Calculated properties

* Ti5NbC3 (C2/m): r²SCAN rigidity modulus 52 GPa, Young's modulus E 141 GPa
* Nb8Rh23Ir (P4/mmm): r²SCAN rigidity modulus 162 GPa, Young's modulus E 407 GPa